Calculated properties

crystal; system; functional; remark; reacting H-Cl distance at the transition state [Å]; reacting Hf-O distance at the transition state [Å]; reacting O-H distance at the transition state [Å]; reacting Hf-Cl distance at the transition state [Å]
a-SiO2 with a surface OH coverage of 4.1 per nm²; "reaction O-H* + HfCl4 → O-HfCl3* + HCl at a full inhibitor layer of pivalic acid (bound by tBuCOOH + OH* → C5H9O2* + H2O; 2.8 per nm²), simulation cell cross-section 1.45 nm²"; r²SCAN+rVV10; "one patch of a glass that a learned potential made; the slab has a lower form"; 1.38; 2.09; 1.51; 2.72